Q: What does r²SCAN give for the (100) SnAu2Lu2 surface in P4_2/mnm (thickness t = 11.6 Å)?
A: The work function φ is 3.72 eV.

Q: What does r²SCAN give for the (100) TiHfB4 surface in I-4m2 (thickness t = 4.8 Å)?
A: The work function φ is 4.82 eV.

Task: estimate the r²SCAN result for the (110) GaMn2W surface in Fm-3m (thickness t = 6.2 Å) (remark: doubtful).
Answer: work function φ 4.60 eV

Task: estimate the GGA-PBEsol result for In at the Pt position (InPt) (next to 3 Se and 3 Te) in a sheet of Pt3Se4Te2 (1 in every 9 substituted) (remark: doubtful).
Answer: work function φ 4.98 eV

Task: estimate the LDA result for the (100) surface of NbPd in C2/m (9.1 Å film).
Answer: work function φ 4.69 eV

Task: estimate the r2SCAN+SOC result for the (0001) Nb3Ta4 surface in R-3m (thickness t = 19.8 Å).
Answer: work function φ 3.99 eV

Task: estimate the SG4 result for the (10-10) La4AsTe3 surface in R-3m (thickness t = 5.1 Å).
Answer: work function φ 2.94 eV

Q: What does HSE06 give for the (100) surface of TaAlB in Cmcm (6.6 Å film)?
A: The work function φ is 4.56 eV.

Task: estimate the GGA-PBEsol result for the (010) surface of Y4ZnGa3 in Imm2 (6.4 Å film).
Answer: work function φ 3.42 eV

Task: estimate the r²SCAN result for the (100) surface of AuAg4In in Cmmm (8.2 Å film).
Answer: work function φ 4.36 eV

Task: estimate the GGA-PBEsol result for a (100) slab of In5Ag12Au2 (slab thickness of about 13 Å, indexed in the ordered cell, In atoms nearest the surface replaced with Al).
Answer: work function φ 4.35 eV

Task: estimate the r2SCAN+SOC result for the (100) Au4SrBa surface in Immm (thickness t = 4.7 Å) (remark: doubtful).
Answer: work function φ 3.65 eV

Q: What does HSE06 give for the (110) IrRuO4 surface in I4_1md (thickness t = 4.5 Å)?
A: The work function φ is 6.05 eV.

Q: What does TASK give for the (100) PdRh3 surface in I4/mmm (thickness t = 5.7 Å)?
A: The work function φ is 4.57 eV.

Task: estimate the r²SCAN result for the (010) surface of RaN2 in C2/c (6.7 Å film).
Answer: work function φ 1.65 eV

Q: What does TM give for a sheet of HfTa2Se6 in C2/m (2 layers)?
A: The work function φ is 4.92 eV.

Task: estimate the optPBE-vdW result for a (110) slab of Al4Mn (approximately 9 Å thick, {210} in cubic notation, with thallium replacing the outermost aluminum).
Answer: work function φ 4.24 eV

Task: estimate the PBEsol+SOC result for the (110) surface of L10 FeNi in P4/mmm (5.2 Å film).
Answer: work function φ 4.76 eV

Q: What does LDA give for the (10-10) surface of ScTiNi in P-62m (14.5 Å film)?
A: The work function φ is 3.53 eV.

Task: estimate the HISS result for a (010) slab of Al2Zn3Mg2 (~10 Å thick, indexed on the ordered crystal's axes).
Answer: work function φ 4.22 eV

Q: What does r²SCAN give for the (110) Sn2Cu surface in Fm-3m (thickness t = 11.3 Å)?
A: The work function φ is 4.38 eV.

Q: What does GGA-PBEsol give for the (110) surface of CoPt2 in I41/amd (8.0 Å film)?
A: The work function φ is 4.99 eV.

Task: estimate the GGA-PBEsol result for the (11-20) surface of Ba2AgSi in R3m (4.6 Å film).
Answer: work function φ 2.57 eV

Q: What does r²SCAN give for the (10-10) Au2Pt surface in P-3m1 (thickness t = 12.2 Å)?
A: The work function φ is 5.25 eV.